Computed values

substitutional Ta on the Al site at the NiAl(110)/Ru(0001) coincidence interface, substitution at the most open Al site, coverage one solute per 0.93 nm², 8:15 surface-cell coincidence, twist 30°, Ru strained -0.2%/-2.2%; r2SCAN (remark: not checked against measurements; an idealized interface, with no sites tried inside the Ru); segregation energy from a substitutional site in bulk NiAl (negative if bound): -0.54 eV
substitutional Ru on the Ni sublattice at the NiAl(110)/N-terminated wurtzite AlN(0001̄) coincidence interface, 1 solute per 0.93 nm², 8:11 surface unit cell match, twist angle 12.4°, AlN strain 3.7% and -2.7%; PBEsol (remark: not checked against measurements; an idealized interface, with no sites tried inside the AlN); segregation energy from a substitutional site in bulk NiAl (negative if bound) (most stable site): -0.25 eV
Mo occupying a Ni site at the coincidence-site-lattice Σ9 (221)[11̄0] symmetric tilt boundary in CsCl-type NiAl, solute swapped for a Ni atom 2.7 Å from the plane of the boundary, one per 0.74 nm² of boundary area; r2SCAN (remark: not checked against measurements); segregation energy from a substitutional site in bulk NiAl (negative if bound): 0.42 eV
substitutional Cu on Al sites at the NiAl(110)/TaN(0001) interface (WC-type TaN, Ta-terminated), substituting on the most compressed Al site, one solute atom per 1.51 nm², matched at 13:20 surface cells, rotated by 16.1°, TaN strained by 1.5% and -0.6%; r2SCAN (remark: not checked against measurements; an idealized interface, with no sites tried inside the TaN); segregation energy from a substitutional site in bulk NiAl (negative if bound): -0.32 eV
Cu-for-Al substitution at the NiAl(110)‖bcc-Ta(110) coincidence interface, area per solute 0.70 nm², surface cell ratio 2:3, relative rotation 0°, residual Ta strain 0.1% / 0.1%; r2SCAN (remark: not checked against measurements; an idealized interface, with no sites tried inside the Ta); segregation energy from a substitutional site in bulk NiAl (negative if bound) (most stable site): -0.10 eV